Relaxed structures from a DFT study of the etch step *Ga + *NH2 + HF(g) → *Ga-F + NH3(g) (HF turning NH2 into NH3; once the site has reacted with 1 HF) on GaN(10-10), with one NH2 on each top Ga and one H on each top N

They can include metastable forms, forms that only their symmetry keeps from distorting, and reference structures, such as a clean host or a free molecule. Many lattices were held, and may come from another functional. Learned potentials proposed many of the starting structures, and made any amorphous part.

A slab (1 F, 48 Ga, 37 H and 60 N atoms), relaxed in r2SCAN+rVV10 with the first 72 atoms held:
146
Lattice="10.8451 0 0 -4.9375 9.0948 0 0 0 27.5" pbc="T T F"
H 2.153 0.94 6
H 4.947 2.454 6.001
H 7.739 3.969 6
H -0.313 5.485 6.001
H 2.476 7.003 6
H 5.271 8.517 6.001
H 4.32 0.944 6.148
H 7.113 2.458 6.148
H -0.94 3.975 6.149
H 1.854 5.49 6.149
H 4.644 7.007 6.148
H -3.407 8.523 6.148
N 1.445 0.383 6.471
N 4.237 1.899 6.471
N 7.03 3.414 6.471
N -1.023 4.93 6.472
N 1.769 6.446 6.472
N 4.561 7.962 6.471
H 8.385 1.216 7.479
H 0.332 2.733 7.479
H 3.125 4.248 7.479
H 5.918 5.764 7.479
H -2.135 7.279 7.479
H 0.656 8.796 7.479
Ga 1.394 0.711 8.309
Ga 4.186 2.227 8.309
Ga 6.979 3.743 8.309
Ga -1.074 5.258 8.309
Ga 1.718 6.775 8.31
Ga 4.51 8.29 8.309
N 8.537 0.934 8.448
N 0.484 2.45 8.448
N 3.276 3.966 8.448
N 6.068 5.481 8.448
N -1.985 6.997 8.448
N 0.807 8.513 8.448
Ga 6.809 0.778 9.312
N 3.084 0.95 9.274
Ga -1.244 2.294 9.312
N 5.876 2.466 9.274
Ga 1.548 3.81 9.312
N 8.668 3.982 9.274
Ga 4.341 5.326 9.312
N 0.615 5.498 9.275
Ga -3.712 6.841 9.312
N 3.407 7.013 9.274
Ga -0.92 8.357 9.312
N 6.199 8.529 9.274
N 7.122 0.198 11.127
Ga 2.79 1.514 11.105
N -0.93 1.714 11.127
Ga 5.582 3.03 11.106
N 1.862 3.23 11.127
Ga 8.374 4.546 11.106
N 4.654 4.745 11.127
Ga 0.321 6.062 11.106
N -3.399 6.261 11.127
Ga 3.113 7.577 11.106
N -0.607 7.777 11.128
Ga 5.905 9.093 11.105
Ga 5.421 0.001 12.048
N 1.697 0.198 12.031
Ga 8.213 1.517 12.047
N 4.489 1.714 12.031
Ga 0.16 3.033 12.048
N 7.282 3.229 12.032
Ga 2.952 4.549 12.048
N -0.771 4.745 12.031
Ga 5.745 6.064 12.048
N 2.021 6.261 12.031
Ga -2.309 7.58 12.048
N 4.813 7.777 12.031
Ga 1.396 0.753 13.871
N 8.506 0.934 13.869
Ga 4.189 2.271 13.865
N 0.466 2.468 13.874
Ga 6.958 3.795 13.85
N 3.268 3.989 13.873
Ga -1.079 5.315 13.856
N 6.056 5.522 13.896
Ga 1.722 6.841 13.858
N -2.008 7.024 13.893
Ga 4.519 8.327 13.873
N 0.763 8.536 13.901
N 8.669 3.975 14.727
Ga 6.812 0.751 14.815
N 3.095 0.95 14.798
Ga 9.592 2.266 14.764
N 5.886 2.472 14.79
Ga 1.559 3.805 14.778
Ga 4.353 5.309 14.817
N 0.632 5.52 14.758
N 3.418 7.023 14.801
N -4.624 8.532 14.817
Ga -3.682 6.821 14.862
Ga -0.936 8.321 14.863
Ga 8.347 4.487 16.543
Ga 10.786 0.044 16.613
Ga 2.808 1.589 16.586
N 9.848 1.717 16.589
Ga 5.571 3.065 16.611
N 1.859 3.266 16.599
N 4.648 4.763 16.645
Ga 0.346 6.071 16.576
Ga 3.117 7.597 16.628
N 7.097 0.183 16.652
N -3.364 6.217 16.693
N -0.657 7.757 16.733
N -0.755 4.691 17.34
N 4.503 1.707 17.483
Ga 0.139 3.013 17.491
N 7.291 3.188 17.489
N 2.037 6.248 17.507
N 4.847 7.746 17.509
N 1.536 0.568 17.604
Ga 8.198 1.481 17.608
Ga 2.963 4.52 17.605
Ga 0.475 9.074 17.628
Ga 5.784 6.021 17.661
Ga -2.066 7.006 17.92
H -3.183 8.867 18.216
H -0.923 4.947 18.339
H 1.26 1.231 18.362
H 4.315 2.08 18.422
H 7.095 3.637 18.401
H 1.837 6.614 18.445
H 4.719 8.113 18.458
F -3.406 7.641 19.121
N 0.381 2.526 19.307
N 3.231 3.831 19.341
N 6.079 5.181 19.312
N 8.606 0.876 19.353
N 0.795 8.615 19.438
N -1.216 6.253 19.45
H 8.049 0.073 19.633
H -0.325 1.853 19.606
H 2.46 3.213 19.596
H 5.307 4.608 19.638
H -0.252 6.53 19.604
H 6.152 0.311 19.923
H 0.337 3.313 19.947
H -0.083 8.445 19.923
H 6.372 5.811 20.048
H 8.462 1.58 20.072
H 3.279 4.539 20.068
H -1.745 6.489 20.283

A slab (1 F, 48 Ga, 37 H and 60 N atoms), relaxed in r2SCAN+rVV10 with the first 72 atoms held:
146
Lattice="10.8451 0 0 -4.9375 9.0948 0 0 0 27.5" pbc="T T F"
H 2.153 0.94 6
H 4.947 2.454 6.001
H 7.739 3.969 6
H -0.313 5.485 6.001
H 2.476 7.003 6
H 5.271 8.517 6.001
H 4.32 0.944 6.148
H 7.113 2.458 6.148
H -0.94 3.975 6.149
H 1.854 5.49 6.149
H 4.644 7.007 6.148
H -3.407 8.523 6.148
N 1.445 0.383 6.471
N 4.237 1.899 6.471
N 7.03 3.414 6.471
N -1.023 4.93 6.472
N 1.769 6.446 6.472
N 4.561 7.962 6.471
H 8.385 1.216 7.479
H 0.332 2.733 7.479
H 3.125 4.248 7.479
H 5.918 5.764 7.479
H -2.135 7.279 7.479
H 0.656 8.796 7.479
Ga 1.394 0.711 8.309
Ga 4.186 2.227 8.309
Ga 6.979 3.743 8.309
Ga -1.074 5.258 8.309
Ga 1.718 6.775 8.31
Ga 4.51 8.29 8.309
N 8.537 0.934 8.448
N 0.484 2.45 8.448
N 3.276 3.966 8.448
N 6.068 5.481 8.448
N -1.985 6.997 8.448
N 0.807 8.513 8.448
Ga 6.809 0.778 9.312
N 3.084 0.95 9.274
Ga -1.244 2.294 9.312
N 5.876 2.466 9.274
Ga 1.548 3.81 9.312
N 8.668 3.982 9.274
Ga 4.341 5.326 9.312
N 0.615 5.498 9.275
Ga -3.712 6.841 9.312
N 3.407 7.013 9.274
Ga -0.92 8.357 9.312
N 6.199 8.529 9.274
N 7.122 0.198 11.127
Ga 2.79 1.514 11.105
N -0.93 1.714 11.127
Ga 5.582 3.03 11.106
N 1.862 3.23 11.127
Ga 8.374 4.546 11.106
N 4.654 4.745 11.127
Ga 0.321 6.062 11.106
N -3.399 6.261 11.127
Ga 3.113 7.577 11.106
N -0.607 7.777 11.128
Ga 5.905 9.093 11.105
Ga 5.421 0.001 12.048
N 1.697 0.198 12.031
Ga 8.213 1.517 12.047
N 4.489 1.714 12.031
Ga 0.16 3.033 12.048
N 7.282 3.229 12.032
Ga 2.952 4.549 12.048
N -0.771 4.745 12.031
Ga 5.745 6.064 12.048
N 2.021 6.261 12.031
Ga -2.309 7.58 12.048
N 4.813 7.777 12.031
Ga 1.397 0.752 13.872
N 8.507 0.943 13.868
Ga 4.191 2.264 13.868
N 0.464 2.466 13.874
Ga 6.959 3.797 13.856
N 3.274 3.983 13.87
Ga -1.079 5.315 13.857
N 6.057 5.524 13.9
Ga 1.724 6.838 13.854
N -2.009 7.024 13.895
Ga 4.512 8.33 13.866
N 0.766 8.534 13.897
N 0.642 5.506 14.739
Ga 6.813 0.751 14.812
N 3.097 0.942 14.807
Ga 9.59 2.276 14.77
N 5.886 2.47 14.793
Ga 1.567 3.795 14.771
N 8.662 3.991 14.752
Ga 4.352 5.305 14.813
N 3.419 7.021 14.797
N -4.633 8.533 14.805
Ga -3.686 6.833 14.862
Ga -0.924 8.313 14.865
Ga 10.769 0.027 16.598
N 7.101 0.196 16.642
Ga 2.795 1.582 16.597
N 9.854 1.719 16.588
Ga 5.566 3.042 16.618
N 1.867 3.268 16.596
Ga 8.353 4.535 16.569
N 4.653 4.746 16.642
Ga 0.383 6.051 16.558
Ga 3.103 7.603 16.621
N -3.374 6.287 16.723
N -0.602 7.718 16.711
N -0.734 4.703 17.347
N 4.505 1.676 17.501
Ga 0.145 3.015 17.49
N 7.29 3.212 17.494
N 2.058 6.236 17.499
N 4.83 7.746 17.509
N 1.487 0.547 17.584
Ga 8.202 1.49 17.599
Ga 2.964 4.516 17.61
Ga 5.755 6.018 17.633
Ga 0.488 9.041 17.654
Ga -1.995 7.055 17.922
H -2.936 9.001 18.201
H 1.191 1.2 18.345
H -0.886 4.967 18.348
H 4.313 2.033 18.445
H 7.09 3.605 18.423
H 1.844 6.631 18.425
H 4.669 8.122 18.45
F -1.867 8.506 19.153
N 8.598 0.886 19.346
N 0.385 2.512 19.299
N 3.25 3.844 19.351
N 6.008 5.295 19.356
N -1.832 5.92 19.446
N 0.985 8.404 19.371
H -2.665 5.337 19.548
H 8.002 0.102 19.603
H -0.35 1.879 19.611
H 2.54 3.149 19.582
H 5.228 4.693 19.619
H 0.162 7.969 19.783
H 0.411 3.295 19.945
H 6.113 0.09 19.996
H 8.458 1.592 20.064
H 3.178 4.556 20.074
H 6.141 5.97 20.103
H -1.799 6.509 20.273

A slab (2 F, 48 Ga, 38 H and 60 N atoms), relaxed in r2SCAN+rVV10 with the first 72 atoms held:
148
Lattice="10.8451 0 0 -4.9375 9.0948 0 0 0 30" pbc="T T F"
H 2.153 0.94 6
H 4.947 2.454 6.001
H 7.739 3.969 6
H -0.313 5.485 6.001
H 2.476 7.003 6
H 5.271 8.517 6.001
H 4.32 0.944 6.148
H 7.113 2.458 6.148
H -0.94 3.975 6.149
H 1.854 5.49 6.149
H 4.644 7.007 6.148
H -3.407 8.523 6.148
N 1.445 0.383 6.471
N 4.237 1.899 6.471
N 7.03 3.414 6.471
N -1.023 4.93 6.472
N 1.769 6.446 6.472
N 4.561 7.962 6.471
H 8.385 1.216 7.479
H 0.332 2.733 7.479
H 3.125 4.248 7.479
H 5.918 5.764 7.479
H -2.135 7.279 7.479
H 0.656 8.796 7.479
Ga 1.394 0.711 8.309
Ga 4.186 2.227 8.309
Ga 6.979 3.743 8.309
Ga -1.074 5.258 8.309
Ga 1.718 6.775 8.31
Ga 4.51 8.29 8.309
N 8.537 0.934 8.448
N 0.484 2.45 8.448
N 3.276 3.966 8.448
N 6.068 5.481 8.448
N -1.985 6.997 8.448
N 0.807 8.513 8.448
Ga 6.809 0.778 9.312
N 3.084 0.95 9.274
Ga -1.244 2.294 9.312
N 5.876 2.466 9.274
Ga 1.548 3.81 9.312
N 8.668 3.982 9.274
Ga 4.341 5.326 9.312
N 0.615 5.498 9.275
Ga -3.712 6.841 9.312
N 3.407 7.013 9.274
Ga -0.92 8.357 9.312
N 6.199 8.529 9.274
N 7.122 0.198 11.127
Ga 2.79 1.514 11.105
N -0.93 1.714 11.127
Ga 5.582 3.03 11.106
N 1.862 3.23 11.127
Ga 8.374 4.546 11.106
N 4.654 4.745 11.127
Ga 0.321 6.062 11.106
N -3.399 6.261 11.127
Ga 3.113 7.577 11.106
N -0.607 7.777 11.128
Ga 5.905 9.093 11.105
Ga 5.421 0.001 12.048
N 1.697 0.198 12.031
Ga 8.213 1.517 12.047
N 4.489 1.714 12.031
Ga 0.16 3.033 12.048
N 7.282 3.229 12.032
Ga 2.952 4.549 12.048
N -0.771 4.745 12.031
Ga 5.745 6.064 12.048
N 2.021 6.261 12.031
Ga -2.309 7.58 12.048
N 4.813 7.777 12.031
Ga 1.395 0.755 13.872
N 8.51 0.939 13.871
Ga 4.187 2.273 13.864
N 0.464 2.468 13.876
Ga 6.958 3.794 13.853
N 3.266 3.991 13.871
Ga -1.076 5.315 13.855
N 6.057 5.523 13.897
Ga 1.722 6.842 13.857
N -2.007 7.025 13.892
Ga 4.518 8.33 13.871
N 0.766 8.539 13.898
N 8.671 3.978 14.732
Ga 6.814 0.755 14.817
N 3.092 0.955 14.801
Ga 9.594 2.266 14.776
N 5.883 2.471 14.785
Ga 1.56 3.802 14.777
Ga 4.35 5.313 14.812
N 0.634 5.518 14.753
N 3.418 7.025 14.797
N -4.626 8.534 14.822
Ga -3.682 6.827 14.856
Ga -0.933 8.33 14.854
Ga 8.346 4.499 16.545
Ga 10.791 0.031 16.623
N 7.113 0.194 16.648
Ga 2.813 1.591 16.594
N 9.865 1.715 16.606
Ga 5.563 3.06 16.604
N 1.861 3.266 16.599
N 4.641 4.758 16.635
Ga 0.347 6.082 16.567
Ga 3.112 7.601 16.624
N -3.373 6.236 16.698
N -0.653 7.77 16.71
N -0.759 4.707 17.347
N 4.509 1.695 17.493
Ga 0.144 3.032 17.498
N 7.28 3.201 17.465
N 2.034 6.251 17.5
N 4.838 7.738 17.515
N 1.545 0.558 17.616
Ga 8.2 1.506 17.615
Ga 2.955 4.531 17.601
Ga 0.498 9.065 17.64
Ga 5.772 6.001 17.657
Ga -2.059 7.019 17.885
H -3.117 8.882 18.221
H -0.898 4.991 18.344
H 1.242 1.219 18.378
H 4.337 2.078 18.432
H 7.083 3.642 18.382
H 1.808 6.627 18.431
H 4.683 8.027 18.485
F -3.479 7.627 19.194
N 0.417 2.521 19.303
N 3.259 3.843 19.332
N 6.069 5.134 19.294
N 8.311 1.118 19.44
N -1.209 6.345 19.426
N 0.9 8.485 19.383
H 2.554 3.155 19.589
H 5.288 4.547 19.579
H -0.302 6.787 19.583
H -0.414 2.054 19.662
H 1.735 9.007 19.676
H 9.025 0.524 19.845
H 0.582 3.314 19.916
H 6.259 8.082 20.018
H 8.16 1.912 20.051
H 3.254 4.543 20.069
H 6.321 5.735 20.068
H 0.172 8.713 20.056
H -1.779 6.493 20.25
F 5.442 8.327 20.473

A slab (2 F, 48 Ga, 38 H and 60 N atoms), relaxed in r2SCAN+rVV10 with the first 72 atoms held:
148
Lattice="10.8451 0 0 -4.9375 9.0948 0 0 0 30" pbc="T T F"
H 2.153 0.94 6
H 4.947 2.454 6.001
H 7.739 3.969 6
H -0.313 5.485 6.001
H 2.476 7.003 6
H 5.271 8.517 6.001
H 4.32 0.944 6.148
H 7.113 2.458 6.148
H -0.94 3.975 6.149
H 1.854 5.49 6.149
H 4.644 7.007 6.148
H -3.407 8.523 6.148
N 1.445 0.383 6.471
N 4.237 1.899 6.471
N 7.03 3.414 6.471
N -1.023 4.93 6.472
N 1.769 6.446 6.472
N 4.561 7.962 6.471
H 8.385 1.216 7.479
H 0.332 2.733 7.479
H 3.125 4.248 7.479
H 5.918 5.764 7.479
H -2.135 7.279 7.479
H 0.656 8.796 7.479
Ga 1.394 0.711 8.309
Ga 4.186 2.227 8.309
Ga 6.979 3.743 8.309
Ga -1.074 5.258 8.309
Ga 1.718 6.775 8.31
Ga 4.51 8.29 8.309
N 8.537 0.934 8.448
N 0.484 2.45 8.448
N 3.276 3.966 8.448
N 6.068 5.481 8.448
N -1.985 6.997 8.448
N 0.807 8.513 8.448
Ga 6.809 0.778 9.312
N 3.084 0.95 9.274
Ga -1.244 2.294 9.312
N 5.876 2.466 9.274
Ga 1.548 3.81 9.312
N 8.668 3.982 9.274
Ga 4.341 5.326 9.312
N 0.615 5.498 9.275
Ga -3.712 6.841 9.312
N 3.407 7.013 9.274
Ga -0.92 8.357 9.312
N 6.199 8.529 9.274
N 7.122 0.198 11.127
Ga 2.79 1.514 11.105
N -0.93 1.714 11.127
Ga 5.582 3.03 11.106
N 1.862 3.23 11.127
Ga 8.374 4.546 11.106
N 4.654 4.745 11.127
Ga 0.321 6.062 11.106
N -3.399 6.261 11.127
Ga 3.113 7.577 11.106
N -0.607 7.777 11.128
Ga 5.905 9.093 11.105
Ga 5.421 0.001 12.048
N 1.697 0.198 12.031
Ga 8.213 1.517 12.047
N 4.489 1.714 12.031
Ga 0.16 3.033 12.048
N 7.282 3.229 12.032
Ga 2.952 4.549 12.048
N -0.771 4.745 12.031
Ga 5.745 6.064 12.048
N 2.021 6.261 12.031
Ga -2.309 7.58 12.048
N 4.813 7.777 12.031
Ga 1.396 0.755 13.87
N 8.51 0.938 13.871
Ga 4.186 2.273 13.865
N 0.469 2.471 13.875
Ga 6.959 3.793 13.852
N 3.268 3.993 13.874
Ga -1.078 5.315 13.853
N 6.058 5.52 13.898
Ga 1.721 6.843 13.857
N -2.005 7.026 13.892
Ga 4.517 8.328 13.867
N 0.762 8.539 13.901
N 8.671 3.977 14.729
Ga 6.812 0.756 14.814
N 3.091 0.959 14.804
Ga 9.597 2.268 14.774
N 5.882 2.473 14.79
Ga 1.56 3.808 14.777
Ga 4.355 5.309 14.817
N 0.63 5.521 14.752
N 3.419 7.021 14.793
N -4.624 8.526 14.804
Ga -3.677 6.821 14.858
Ga -0.938 8.331 14.861
Ga 8.35 4.484 16.547
Ga 10.788 0.02 16.599
N 7.097 0.188 16.644
Ga 2.803 1.608 16.593
N 9.88 1.718 16.596
Ga 5.577 3.055 16.613
N 1.873 3.29 16.606
N 4.655 4.754 16.649
Ga 0.334 6.081 16.565
Ga 3.115 7.605 16.615
N -3.362 6.224 16.695
N -0.665 7.769 16.728
N -0.757 4.692 17.35
N 4.495 1.712 17.493
Ga 0.166 3.031 17.502
N 7.303 3.168 17.468
N 2.018 6.273 17.478
N 4.85 7.721 17.501
N 1.535 0.551 17.579
Ga 8.224 1.459 17.612
Ga 2.962 4.563 17.599
Ga 0.482 9.077 17.63
Ga 5.789 6 17.66
Ga -2.062 6.997 17.911
H -3.083 8.887 18.173
H 1.116 1.135 18.348
H -0.895 4.978 18.349
H 4.3 2.054 18.441
H 7.163 3.583 18.401
H 1.826 6.626 18.423
H 4.689 8.072 18.451
F -3.42 7.667 19.184
N 0.424 2.468 19.29
N 6.189 5.177 19.302
N 8.485 0.966 19.393
N 3.175 4.072 19.412
N -1.195 6.297 19.438
N 0.809 8.627 19.432
H 8.182 0.034 19.65
H 5.579 4.421 19.591
H -0.28 6.702 19.617
H 9.443 1.039 19.72
H 1.318 2.705 19.705
H 6.334 0.24 19.871
H -0.302 2.734 19.948
H 2.301 4.23 19.909
H 3.822 4.717 19.862
H -0.052 8.625 19.973
H 6.311 5.79 20.097
H 6.28 7.99 20.121
H -1.763 6.417 20.268
F 5.471 8.082 20.619

A slab (2 F, 48 Ga, 35 H and 59 N atoms), relaxed in r2SCAN+rVV10 with the first 72 atoms held:
144
Lattice="10.8451 0 0 -4.9375 9.0948 0 0 0 30" pbc="T T F"
H 2.153 0.94 6
H 4.947 2.454 6.001
H 7.739 3.969 6
H -0.313 5.485 6.001
H 2.476 7.003 6
H 5.271 8.517 6.001
H 4.32 0.944 6.148
H 7.113 2.458 6.148
H -0.94 3.975 6.149
H 1.854 5.49 6.149
H 4.644 7.007 6.148
H -3.407 8.523 6.148
N 1.445 0.383 6.471
N 4.237 1.899 6.471
N 7.03 3.414 6.471
N -1.023 4.93 6.472
N 1.769 6.446 6.472
N 4.561 7.962 6.471
H 8.385 1.216 7.479
H 0.332 2.733 7.479
H 3.125 4.248 7.479
H 5.918 5.764 7.479
H -2.135 7.279 7.479
H 0.656 8.796 7.479
Ga 1.394 0.711 8.309
Ga 4.186 2.227 8.309
Ga 6.979 3.743 8.309
Ga -1.074 5.258 8.309
Ga 1.718 6.775 8.31
Ga 4.51 8.29 8.309
N 8.537 0.934 8.448
N 0.484 2.45 8.448
N 3.276 3.966 8.448
N 6.068 5.481 8.448
N -1.985 6.997 8.448
N 0.807 8.513 8.448
Ga 6.809 0.778 9.312
N 3.084 0.95 9.274
Ga -1.244 2.294 9.312
N 5.876 2.466 9.274
Ga 1.548 3.81 9.312
N 8.668 3.982 9.274
Ga 4.341 5.326 9.312
N 0.615 5.498 9.275
Ga -3.712 6.841 9.312
N 3.407 7.013 9.274
Ga -0.92 8.357 9.312
N 6.199 8.529 9.274
N 7.122 0.198 11.127
Ga 2.79 1.514 11.105
N -0.93 1.714 11.127
Ga 5.582 3.03 11.106
N 1.862 3.23 11.127
Ga 8.374 4.546 11.106
N 4.654 4.745 11.127
Ga 0.321 6.062 11.106
N -3.399 6.261 11.127
Ga 3.113 7.577 11.106
N -0.607 7.777 11.128
Ga 5.905 9.093 11.105
Ga 5.421 0.001 12.048
N 1.697 0.198 12.031
Ga 8.213 1.517 12.047
N 4.489 1.714 12.031
Ga 0.16 3.033 12.048
N 7.282 3.229 12.032
Ga 2.952 4.549 12.048
N -0.771 4.745 12.031
Ga 5.745 6.064 12.048
N 2.021 6.261 12.031
Ga -2.309 7.58 12.048
N 4.813 7.777 12.031
Ga 4.201 2.291 13.844
Ga 1.396 0.757 13.863
N 8.512 0.949 13.878
N 0.467 2.472 13.88
Ga 6.974 3.793 13.866
N 3.258 3.997 13.878
Ga -1.079 5.31 13.865
N 6.055 5.511 13.889
Ga 1.711 6.834 13.866
N -2.004 7.024 13.886
Ga 4.5 8.327 13.857
N 0.769 8.537 13.895
Ga 6.809 0.758 14.813
N 3.113 0.961 14.753
Ga 9.605 2.274 14.792
N 5.884 2.477 14.796
Ga 1.544 3.819 14.789
N 8.678 3.98 14.775
Ga 4.353 5.312 14.819
N 0.615 5.526 14.791
Ga -3.677 6.803 14.847
N 3.411 7.022 14.797
N 6.216 8.514 14.776
Ga -0.927 8.322 14.857
Ga 2.89 1.687 16.489
Ga 5.778 9.069 16.542
N 7.101 0.201 16.641
N 9.905 1.685 16.621
Ga 5.584 3.068 16.623
N 1.869 3.264 16.611
Ga 8.385 4.522 16.612
N 4.65 4.759 16.644
Ga 0.284 6.064 16.63
Ga 3.077 7.594 16.622
N -3.371 6.238 16.679
N -0.685 7.779 16.72
F 1.682 0.364 17.153
N 4.491 1.692 17.506
N 7.296 3.187 17.494
N -0.726 4.632 17.462
N 2.011 6.249 17.505
N 4.816 7.73 17.491
Ga 8.219 1.483 17.614
Ga 0.203 2.948 17.597
Ga 2.969 4.546 17.625
Ga 0.485 9.061 17.63
Ga 5.787 6.026 17.654
Ga -2.246 7.28 17.902
H 4.278 2.104 18.428
H 7.119 3.614 18.419
H -0.935 5.039 18.41
H 1.798 6.602 18.446
H 4.656 8.093 18.437
F -3.65 7.954 18.952
N 0.668 2.364 19.319
N 3.295 3.848 19.339
N 6.136 5.245 19.32
N 8.572 0.861 19.36
H 0.839 1.368 19.429
N -1.382 6.467 19.379
N 0.914 8.492 19.373
H 9.521 1.117 19.624
H 2.46 3.31 19.606
H -0.492 6.917 19.597
H 1.872 8.742 19.613
H 5.383 4.661 19.672
H 3.407 4.568 20.048
H 6.383 5.929 20.027
H 7.972 1.302 20.054
H 0.095 2.688 20.088
H 0.314 8.868 20.101
H -1.974 6.53 20.2

A slab (2 F, 48 Ga, 35 H and 59 N atoms), relaxed in r2SCAN+rVV10 with the first 72 atoms held:
144
Lattice="10.8451 0 0 -4.9375 9.0948 0 0 0 30" pbc="T T F"
H 2.153 0.94 6
H 4.947 2.454 6.001
H 7.739 3.969 6
H -0.313 5.485 6.001
H 2.476 7.003 6
H 5.271 8.517 6.001
H 4.32 0.944 6.148
H 7.113 2.458 6.148
H -0.94 3.975 6.149
H 1.854 5.49 6.149
H 4.644 7.007 6.148
H -3.407 8.523 6.148
N 1.445 0.383 6.471
N 4.237 1.899 6.471
N 7.03 3.414 6.471
N -1.023 4.93 6.472
N 1.769 6.446 6.472
N 4.561 7.962 6.471
H 8.385 1.216 7.479
H 0.332 2.733 7.479
H 3.125 4.248 7.479
H 5.918 5.764 7.479
H -2.135 7.279 7.479
H 0.656 8.796 7.479
Ga 1.394 0.711 8.309
Ga 4.186 2.227 8.309
Ga 6.979 3.743 8.309
Ga -1.074 5.258 8.309
Ga 1.718 6.775 8.31
Ga 4.51 8.29 8.309
N 8.537 0.934 8.448
N 0.484 2.45 8.448
N 3.276 3.966 8.448
N 6.068 5.481 8.448
N -1.985 6.997 8.448
N 0.807 8.513 8.448
Ga 6.809 0.778 9.312
N 3.084 0.95 9.274
Ga -1.244 2.294 9.312
N 5.876 2.466 9.274
Ga 1.548 3.81 9.312
N 8.668 3.982 9.274
Ga 4.341 5.326 9.312
N 0.615 5.498 9.275
Ga -3.712 6.841 9.312
N 3.407 7.013 9.274
Ga -0.92 8.357 9.312
N 6.199 8.529 9.274
N 7.122 0.198 11.127
Ga 2.79 1.514 11.105
N -0.93 1.714 11.127
Ga 5.582 3.03 11.106
N 1.862 3.23 11.127
Ga 8.374 4.546 11.106
N 4.654 4.745 11.127
Ga 0.321 6.062 11.106
N -3.399 6.261 11.127
Ga 3.113 7.577 11.106
N -0.607 7.777 11.128
Ga 5.905 9.093 11.105
Ga 5.421 0.001 12.048
N 1.697 0.198 12.031
Ga 8.213 1.517 12.047
N 4.489 1.714 12.031
Ga 0.16 3.033 12.048
N 7.282 3.229 12.032
Ga 2.952 4.549 12.048
N -0.771 4.745 12.031
Ga 5.745 6.064 12.048
N 2.021 6.261 12.031
Ga -2.309 7.58 12.048
N 4.813 7.777 12.031
Ga 4.201 2.291 13.844
Ga 1.395 0.756 13.863
N 8.513 0.948 13.877
N 0.467 2.471 13.879
Ga 6.975 3.793 13.866
N 3.258 3.997 13.879
Ga -1.079 5.31 13.864
N 6.055 5.511 13.889
Ga 1.712 6.834 13.866
N -2.005 7.023 13.886
Ga 4.502 8.327 13.858
N 0.769 8.537 13.894
Ga 6.81 0.759 14.812
N 3.113 0.96 14.752
Ga 9.604 2.272 14.794
N 5.883 2.477 14.796
Ga 1.543 3.817 14.787
N 8.679 3.98 14.773
Ga 4.355 5.313 14.819
N 0.616 5.525 14.789
Ga -3.677 6.804 14.849
N 3.412 7.022 14.796
N 6.217 8.516 14.779
Ga -0.927 8.321 14.855
Ga 2.893 1.683 16.487
Ga 5.778 9.074 16.547
N 7.101 0.202 16.637
N 9.905 1.689 16.621
Ga 5.587 3.068 16.623
N 1.871 3.26 16.612
Ga 8.384 4.52 16.61
N 4.651 4.76 16.646
Ga 0.284 6.065 16.627
Ga 3.08 7.599 16.62
N -3.372 6.236 16.679
N -0.684 7.779 16.717
F 1.682 0.37 17.162
N 4.494 1.689 17.507
N 7.296 3.188 17.492
N -0.725 4.634 17.457
N 2.011 6.252 17.5
N 4.816 7.735 17.494
Ga 8.219 1.48 17.627
Ga 0.2 2.95 17.596
Ga 2.964 4.552 17.608
Ga 0.491 9.056 17.628
Ga 5.786 6.032 17.658
Ga -2.241 7.274 17.9
H 4.284 2.097 18.43
H 7.121 3.612 18.418
H -0.936 5.036 18.407
H 1.797 6.608 18.441
H 4.652 8.11 18.437
F -3.638 7.943 18.953
N 0.423 2.287 19.327
N 3.268 3.859 19.337
N 6.125 5.247 19.324
N 8.572 0.853 19.364
N -1.376 6.459 19.378
N 0.93 8.468 19.362
H 1.006 1.475 19.494
H 9.496 1.219 19.618
H 2.448 3.318 19.612
H -0.483 6.903 19.593
H 1.888 8.724 19.6
H 5.375 4.659 19.674
H 7.931 1.257 20.043
H 3.378 4.579 20.046
H 6.37 5.928 20.034
H 0.417 2.9 20.13
H 0.333 8.825 20.102
H -1.968 6.529 20.198
